## ZnCd2Se2S (Cmc2_1, No. 36)
HSE06+D3 results
formation energy: -0.76 eV atom⁻¹